Simulation summary

formula & space group & system & functional & work function Φ [eV] \\
\hline
Ni6In2C & Fm-3m & (111) surface, 8.6 Å film & LDA & 5.04 \\
ScIr2Ga4 & R-3m & (0001) surface, 20.7 Å film & r2SCAN+D3(BJ)+SOC & 4.24 \\
MoPt3 & I4/mmm & (1 0 0) facet, 3.9 Å film & r2SCAN & 5.56 \\
Sc4AgZn & P4/mmm & (1 1 0) facet, 6.9 Å film & r2SCAN & 3.18 \\